When As$_2$Sb$_2$SeTe$_5$ [Pm] (ε$_{biax}$ = +1% in the (001) plane, all other strains zero) is calculated with GGA-PBEsol (remark: doubtful: the k-points may have missed a band edge, or a crossing of bands), the calculated minimum direct energy gap is 0.272 eV.